First-principles data

Within DFT-PBE, Pt4GeSi3 (Pm) is found to have an electronic DOS in a window of about ±0.2 eV centered on the Fermi energy of 0.248 states/eV per atom. Within DFT-PBEsol, LuCuSn (P63mc) (+1.6% (10-10) biaxial strain, out-of-plane dimension fixed) is found to have an electronic DOS in a window of about ±0.2 eV centered on the Fermi energy of 0.157 states/eV per atom, an E_strain of 5.743 meV/atom and a mean in-plane normal stress in the tension-positive convention of 3.072 GPa. Within AM05+SOC, Pb2SbBr (P4/mmm) (on the lattice of Pb2SbCl) is found to have an electronic DOS in a window of about ±0.2 eV centered on the Fermi energy of 0.268 states/eV per atom. BaZrAl4Ge4 (P2/m) (biaxial ε_∥ = -1%, (001) plane) was studied in DFT-PBE, where its electronic DOS in a window of about ±0.2 eV centered on the Fermi energy equals 0.411 states/eV per atom and its mean in-plane normal stress in the tension-positive convention equals -0.877 GPa. Within DFT-PBE, Pd5SiSn (R3m) (at p = 8 GPa) is found to have an electronic DOS in a window of about ±0.2 eV centered on the Fermi energy of 0.352 states/eV per atom. Si2GeSn (P3m1) (uniaxially strained by +0.5% along [0001]) was studied in DFT-r2SCAN, where its electronic DOS in a window of about ±0.2 eV centered on the Fermi energy equals 0.070 states/eV per atom, its E_strain equals 0.281 meV/atom and its uniaxial stress σ (positive in tension) equals 0.772 GPa. A 2D slab of Pt3Se4Te2 was studied in rev-vdW-DF2, where its electronic DOS in a window of about ±0.2 eV centered on the Fermi energy equals 0.271 states/eV per atom. A 2D slab of WPI (isotropic in-plane strain of -1.5%) was studied in DFT-r2SCAN (remark: doubtful), where its electronic DOS in a window of about ±0.2 eV centered on the Fermi energy equals 0.552 states/eV per atom. Within DFT-PBEsol, Mg7Li (P-6m2) (biaxial ε_∥ = -0.5%, (0001) plane) is found to have an electronic DOS in a window of about ±0.2 eV centered on the Fermi energy of 0.389 states/eV per atom, an E_strain of 0.462 meV/atom and a mean in-plane normal stress in the tension-positive convention of -0.416 GPa. WVAs2Cl2 (P-6m2) (at p = 2 GPa) was studied in r²SCAN+rVV10, where its electronic DOS in a window of about ±0.2 eV centered on the Fermi energy equals 0.557 states/eV per atom. Within vdW-DF-cx, HfTa3C4 (Pm-3m) (at p = 7.5 GPa) is found to have an electronic DOS in a window of about ±0.2 eV centered on the Fermi energy of 0.273 states/eV per atom. Within DFT-PBE, Hf2Ti3CN4 (R3m) is found to have an electronic DOS in a window of about ±0.2 eV centered on the Fermi energy of 0.354 states/eV per atom. Within revTPSS, NiAs-type PdSb is found to have an electronic DOS in a window of about ±0.2 eV centered on the Fermi energy of 0.454 states/eV per atom. Within DFT-PBE, TiCrP (P-62m) is found to have an electronic DOS in a window of about ±0.2 eV centered on the Fermi energy of 0.526 states/eV per atom. Pd3Sn2Sb2 (Cm) was studied in DFT-PBEsol, where its electronic DOS in a window of about ±0.2 eV centered on the Fermi energy equals 0.361 states/eV per atom. CaTaNb2O6 (Amm2) (-4.5% (100) biaxial strain, out-of-plane dimension fixed) was studied in DFT-PBEsol, where its electronic DOS in a window of about ±0.2 eV centered on the Fermi energy equals 0.418 states/eV per atom, its E_strain equals 73.05 meV/atom and its mean in-plane normal stress in the tension-positive convention equals -22.12 GPa. Within DFT-PBEsol, ZrPt3Si3Ge (Pm) is found to have an electronic DOS in a window of about ±0.2 eV centered on the Fermi energy of 0.446 states/eV per atom. B2 TiPd (Pm-3m) was studied in DFT-PBE, where its electronic DOS in a window of about ±0.2 eV centered on the Fermi energy equals 1.612 states/eV per atom and its ⟨v_F⟩ equals 3.427 10⁵ m/s. Within revPBE, ZrSi2 (Cmcm) (+1% biaxial strain in the (001) plane, other dimensions held) is found to have an electronic DOS in a window of about ±0.2 eV centered on the Fermi energy of 0.235 states/eV per atom. Within DFT-r2SCAN, eta-Fe2C is found to have an electronic DOS in a window of about ±0.2 eV centered on the Fermi energy of 0.597 states/eV per atom, a spin polarisation in the vicinity of the Fermi level of -62.47 % and a largest local spin magnetic moment μ_spin of 2.003 μB. rock-salt TaC (Fm-3m) was studied in DFT-PBEsol, where its electronic DOS in a window of about ±0.2 eV centered on the Fermi energy equals 0.313 states/eV per atom and its ⟨v_F⟩ equals 9.640 10⁵ m/s. Within r²SCAN+rVV10, PbTiS3 (Pm-3m) (at p = 6 GPa) is found to have an electronic DOS in a window of about ±0.2 eV centered on the Fermi energy of 0.227 states/eV per atom. Within DFT-PBE, CrMoN2 (P-3m1) (biaxial ε_∥ = -2.25%, (11-20) plane) (remark: doubtful) is found to have an electronic DOS in a window of about ±0.2 eV centered on the Fermi energy of 0.669 states/eV per atom, a ⟨v_F⟩ of 4.325 10⁵ m/s, an E_strain of 22.70 meV/atom and a mean in-plane normal stress in the tension-positive convention of -17.84 GPa. 1T-NbSe2 (biaxial ε_∥ = -0.5%, (0001) plane) was studied in DFT (LDA), where its electronic DOS in a window of about ±0.2 eV centered on the Fermi energy equals 0.535 states/eV per atom and its ⟨v_F⟩ equals 5.310 10⁵ m/s. Within DFT-PBE, Al2NAs (P-4m2) is found to have an electronic DOS in a window of about ±0.2 eV centered on the Fermi energy of 0.246 states/eV per atom and a ⟨v_F⟩ of 5.181 10⁵ m/s. TiZrSi4 (Amm2) was studied in DFT (LDA), where its electronic DOS in a window of about ±0.2 eV centered on the Fermi energy equals 0.228 states/eV per atom. Within DFT-PBE, HfNb2N3 (P-3m1) is found to have an electronic DOS in a window of about ±0.2 eV centered on the Fermi energy of 0.408 states/eV per atom. Hf5C3Al2 (C2/m) (at p = 3 GPa) was studied in DFT (LDA), where its electronic DOS in a window of about ±0.2 eV centered on the Fermi energy equals 0.241 states/eV per atom. Within DFT (LDA), CsBiO3 (Pm-3m) (uniaxially strained by -2.4% along [001]) (remark: doubtful) is found to have an electronic DOS in a window of about ±0.2 eV centered on the Fermi energy of 0.657 states/eV per atom. Within PBE+D3, trigonal BaSi2 (+4.5% [11-20]/[0001] shear strain) is found to have an electronic DOS in a window of about ±0.2 eV centered on the Fermi energy of 0.270 states/eV per atom, an E_strain of 7.988 meV/atom and a σ_shear of 2.237 GPa. Within vdW-DF-cx, CuZr (Cmcm) (+2% uniaxial strain along [001]) is found to have an electronic DOS in a window of about ±0.2 eV centered on the Fermi energy of 0.962 states/eV per atom and a ⟨v_F⟩ of 2.347 10⁵ m/s. Within DFT-PBEsol, Ti4AlSiC2 (Pm) (at p = 10 GPa) is found to have an electronic DOS in a window of about ±0.2 eV centered on the Fermi energy of 0.409 states/eV per atom.